DFT results

Task: estimate the hybrid DFT (HSE06) result for SnSi$_{7}$ (tin silicide) (No. 38).
Answer: calculated minimum direct band gap 0.877 eV